Calculated properties

According to r2SCAN, CaScMn₂Ge₂ [P3̄m1] (magnetic ordering: UUD) has a density of states within about 0.4 eV of the Fermi level of 0.531 states/eV per atom, a spin polarisation near the Fermi level of -18.06 %, a largest spin moment on one atom of 3.779 μB and an energy relative to the parallel start of -24.18 meV per Mn atom.

According to HISS, Y₉Al₃SO₂ [P3̄m1] (-0.75% axial strain in the [0001] direction) has a density of states within about 0.4 eV of the Fermi level of 0.564 states/eV per atom.

According to HSE03, Cr₂NiCu [P4/mmm] has a density of states within about 0.4 eV of the Fermi level of 0.722 states/eV per atom, a spin polarisation near the Fermi level of -1.51 % and a largest spin moment on one atom of 3.168 μB.

At the r2SCAN level, NiCu₄ [P4₂/m] (under 12 GPa pressure) shows a density of states within about 0.4 eV of the Fermi level of 0.430 states/eV per atom.

According to SCAN, TaCo₄Ge₆ [I4̄2m] (remark: doubtful: the average over energy may be far from the value at the Fermi level itself, and can even change the other way) has a density of states within about 0.4 eV of the Fermi level of 0.495 states/eV per atom.

According to PBEsol, B2 FeCo [Pm-3m] has a density of states within about 0.4 eV of the Fermi level of 0.896 states/eV per atom, a spin polarisation near the Fermi level of -66.31 % and a largest spin moment on one atom of 2.688 μB. In the lab, it shows an ordered moment of 2.9 μB (for Fe).

According to HSE06, Fe₂Co₇Pt₃ [Cm] (constrained to the Fe₂Co₇Ni₃ lattice) has a density of states within about 0.4 eV of the Fermi level of 0.352 states/eV per atom, a spin polarisation near the Fermi level of -41.75 % and a largest spin moment on one atom of 3.175 μB.

At the HSEsol level, Ti₄Ta₄TeSe₃ [I4mm] shows a density of states within about 0.4 eV of the Fermi level of 0.434 states/eV per atom.

According to r2SCAN+rVV10, Ir2CoPdSi2 [P3m1] (-3% biaxial strain in the (0001) plane) has a density of states within about 0.4 eV of the Fermi level of 0.501 states/eV per atom, a spin polarisation near the Fermi level of -30.47 %, a largest spin moment on one atom of 1.719 μB, an energy relative to the unstrained cell of 28.08 meV/atom and a mean in-plane stress, positive in tension of -10.77 GPa.

According to HSE06, Mo5Ge3 [I4/mcm] (-2.25% uniaxial strain along [110], other dimensions held) has a density of states within about 0.4 eV of the Fermi level of 0.491 states/eV per atom.

At the r2SCAN+D3(BJ) level, Y₅Se₇ [C2/m] shows a density of states within about 0.4 eV of the Fermi level of 0.200 states/eV per atom.

According to MS2, Co6TiSi4 [P-6m2] has a density of states within about 0.4 eV of the Fermi level of 0.673 states/eV per atom.

At the AM05 level, HfNb3Co8Cu4 [Pm-3m] (on the lattice of HfNb3Co8Al4) shows a density of states within about 0.4 eV of the Fermi level of 0.900 states/eV per atom.

According to PBEsol, NbSn2 [Fddd] (on the lattice of WSn2) has a density of states within about 0.4 eV of the Fermi level of 0.512 states/eV per atom, a shear modulus (Hill average) of 63.89 GPa, a Young's modulus (Hill average) of 167.3 GPa, a Poisson's ratio (Hill average) of 0.310, a longitudinal speed of sound in a polycrystal of 5.097 km/s and a transverse speed of sound in a polycrystal of 2.676 km/s.

According to SG4, Sb3Se3O [P63/m] (remark: doubtful) has a density of states within about 0.4 eV of the Fermi level of 0.302 states/eV per atom.

According to r2SCAN+rVV10, LaNi₃PtAl₆ [Amm2] has a density of states within about 0.4 eV of the Fermi level of 0.407 states/eV per atom.

At the PBEsol+SOC level, PdPt₃Ga₈ [Pm3̄m] (remark: doubtful) shows a density of states within about 0.4 eV of the Fermi level of 0.350 states/eV per atom.

At the LDA level, ordered Ir₂Si₀.₅Ge₀.₅ [Pmn2₁] shows a density of states within about 0.4 eV of the Fermi level of 0.539 states/eV per atom.

At the BLYP level, MnFe₂Sn [P4/mmm] shows a density of states within about 0.4 eV of the Fermi level of 1.015 states/eV per atom, a spin polarisation near the Fermi level of -0.76 % and a largest spin moment on one atom of 2.771 μB.

According to PBEsol, Ni₂Cu₄SnBi₇ [Pm] has a density of states within about 0.4 eV of the Fermi level of 0.440 states/eV per atom.

At the r2SCAN level, Zr₆Co₄Si₃Ge₃ [Amm2] shows a density of states within about 0.4 eV of the Fermi level of 0.741 states/eV per atom.

According to HISS, PuAl₂ [Cmmm] has a density of states within about 0.4 eV of the Fermi level of 0.288 states/eV per atom and a largest spin moment on one atom of 4.755 μB.

At the PBEsol level, Li5MnPt6 [Immm] (no spin) shows a density of states within about 0.4 eV of the Fermi level of 0.743 states/eV per atom and an energy relative to the ferromagnetic start of 911.5 meV per Mn atom.

At the r2SCAN level, Ag₃InGa₂Se₆ [C2/m] (+1.5% axial strain in the [100] direction) (remark: doubtful: the cells may differ in a second way, such as a distortion that only some of them made, so their differences needn't come from the stated change) shows a density of states within about 0.4 eV of the Fermi level of 0.179 states/eV per atom, an energy relative to the unstrained cell of -1.586 meV/atom and a uniaxial stress, positive in tension of 0.096 GPa.